Computed values

Within HSE03, a sheet of HfZrSe4 (space group P21/m) (2 layers) is found to have a calculated energy gap of 0.8 eV.
Within rev-vdW-DF2, MnIrBr6 (space group C2/c) is found to have a net magnetic moment μ of 0.5 μ_B/atom.
Within DFT-PBEsol, an ordered Ga0.75Al0.25N(11-20) slab (space group P3m1, no. 156) (4.8 Å thick layer) (remark: doubtful: it includes the strain energy of another functional's geometry) is found to have a surface energy of 2.1 J/m².
Within optB86b-vdW, a neutral vacant Co site (site 2 of 3) in Co7Al9 (space group Pm-3m, no. 221) (32 atoms per supercell) is found to have a near-Fermi-level density of states (DOS, window half-width ≈ 0.4 eV) of 0.542 states/eV per atom, a spin polarisation of the electronic states near the Fermi level of 4.18 %, a net spin magnetic moment per cell of 1.325 μ_B and a largest atomic spin magnetic moment of 0.220 μ_B.
Within MACE-MPA-0 (machine-learned potential), InGa3AlBP6 (space group P1, no. 1) is found to have an incompressibility of 79 GPa.
Within DFT-PBE, an ordered Hg0.5Cd0.5(11-20) slab (space group R-3m, no. 166) (7.1 Å thick layer) is found to have a surface energy of 0.3 J/m².
Within DFT-PBE, CsPbBr3 (space group I4/mcm, no. 140) is found to have a cell length a of 8.322 angstrom, a c lattice constant of 12.15 angstrom, a density of 4.577 g/cm3, an average nearest-neighbor distance of 3.178 angstrom and a minimum nearest-neighbour distance of 3.030 angstrom. In the lab, CsPbBr3 (orthorhombic, Pnma) shows a density of 4.87 g/cm³ (300 K).
Within DFT-PBE, Ba2HfPbO6 (space group P4/mmm, no. 123) is found to have a cell length a of 4.271 angstrom, a c lattice constant of 8.524 angstrom, a density of 8.076 g/cm3, an average nearest-neighbor distance of 2.288 angstrom and an avg. distance from Pb to its 6 NNs of 2.155 angstrom.